Calculated properties

Task: estimate the r2SCAN result for Ca$_{3}$MgLa$_{2}$Pt$_{4}$ in C222, No. 21.
Answer: Ca–neighbour distance averaged over the 8 closest atoms 2.991 Å

Task: estimate the HSE06 result for CaMg$_{3}$Ti$_{4}$O$_{12}$ in Pm, No. 6.
Answer: Ca–neighbour distance averaged over the 8 closest atoms 2.417 Å and Mg–neighbour distance averaged over the 8 closest atoms 2.343 Å

Task: estimate the HSE06 result for SrCaAg4Ge2S8 in P222.
Answer: Ca–neighbour distance averaged over the 8 closest atoms 3.158 Å